r2SCAN+rVV10 gives NbRbOBr2Cl2 in #5 a formation energy from the elements of -1.92 eV/atom.
r²SCAN predicts that Ga5MnSc in #123 has a formation energy from the elements of -0.36 eV/atom.